Computed values

Compound & Symmetry & Method & Incompressibility [GPa] \\
\hline
RbMg$_{4}$Bi$_{3}$ & #123 & PET-OMat-S (machine-learned potential) & 19 \\
SrNiAuZn2 & Cmcm & DFT (PBEsol) & 80 \\